First-principles data

With GAM, we obtain for KInSi in P-6m2 a θ_D^el of 243.1 K.
With r2SCAN meta-GGA, we obtain for NiAs-type IrSn in P6₃/mmc a θ_D^el of 269.1 K.
With HSE06 hybrid DFT, we obtain for Mg2GeO4 in I-42m a θ_D^el of 445.5 K.
With DFT (PBEsol), we obtain for rhombohedral Ga₂B₅N₆P in R3m a θ_D^el of 956.5 K.
With r2SCAN meta-GGA, we obtain for rhombohedral AlLaAg₂ in R3̄m a θ_D^el of 220.5 K.
With HSE06 hybrid DFT, we obtain for orthorhombic VZn₅ in Cmmm a θ_D^el of 380.0 K.
Calculations on CaYAuAg in F-43m with DFT (PBEsol) yield a θ_D^el of 223.0 K.
With DFT (PBEsol), we obtain for tetragonal indium(III) arsenate in I4₁/amd a θ_D^el of 446.5 K.